Calculated properties

[r²SCAN] As₄Ba₂Fe₃Ir (space group #21): lowest optical vibration at Γ = 31 cm⁻¹, highest vibration at Γ, without the longitudinal shift = 272 cm⁻¹
[r²SCAN] CoPSr (space group #109): volume = 20.6 Å³/atom
[r²SCAN] AlCo₂Pd₅S₂ (space group #139): shear modulus = 43 GPa, Young's modulus = 118 GPa
[r²SCAN] B₆Co₁₂Ni₁₀Pt (space group #225): calculated band gap = 0.00 eV
[r2SCAN+rVV10] La₂O₄Sn (space group #15): formation energy = -3.09 eV/atom
[r²SCAN] Eu2Y2Se5 (space group C2/m) (remark: the magnetic order is undecided): magnetic moment = 1.56 μB/atom
[HSE] AcGe₃Ra (space group #122): magnetic moment = 0.00 μB/atom
[r2SCAN+rVV10] Br₄RbTl (space group #88): volume = 37.1 Å³/atom
[r2SCAN+rVV10] Se₄SiZr (space group #14): density = 4.61 g/cm³, energy above competing phases = 7 meV/atom, cohesive energy = 4.63 eV/atom
[r²SCAN] B₆Ba (space group #221), (111) face: surface energy = 1.95 J/m2
[HSE] B6P (space group Pmna): calculated band gap = 1.34 eV [measured: B6P (rhombohedral, R-3m): band gap 3.4 eV (298 K, indirect)]
[r2SCAN+rVV10] AuSe₂Y (space group #156): volume = 25.4 Å³/atom
[HSE] Ba₄Ir₃O₁₈Sr₂Ta₃ (space group #164): calculated band gap = 3.32 eV
[r²SCAN] FeGa2Al (space group P42nm): density = 5.98 g/cm³, energy above competing phases = 4 meV/atom, cohesive energy = 3.63 eV/atom
[r2SCAN+rVV10] Ag3Sb (space group Pmmn), no spin: calculated band gap = 0.00 eV [measured: Ag3Sb (phase not stated): band gap 0 eV (metallic, no gap)]
[r²SCAN] Ca2MoCu (space group Pmma): density = 3.69 g/cm³, energy above competing phases = 63 meV/atom, cohesive energy = 3.42 eV/atom, states at Fermi level = 0.73 per eV per atom
[r²SCAN] CaO₆TiY₂ (space group #63): magnetic moment = 0.00 μB/atom
[r²SCAN] Ti5Cu8Ga3 (space group Pm-3m): magnetic moment = 0.15 μB/atom
[r²SCAN] Mn₃O₄Sr (space group #215), (331) face (remark: may be polar): surface energy = 0.79 J/m2
[r²SCAN] InPa₂Sb (space group #139): formation energy = -0.28 eV/atom
[r²SCAN] Ce₆Fe₂Ga (space group #12), (311̄) face: surface energy = 0.98 J/m2
[r2SCAN+rVV10] Sr2AgCdSnBi (space group P3m1): calculated band gap = 0.00 eV
[r²SCAN] Ge₃MoN₄ (space group #2): formation energy = -0.24 eV/atom
[r²SCAN] TiCo5Bi (space group P-3) (remark: the magnetic order is undecided): largest atomic moment = 1.95 μB, magnetisation = 0.85 T, size of the spin polarisation at Fermi level = 57 %, lead of parallel spins over the best other order = 0.0 meV per magnetic atom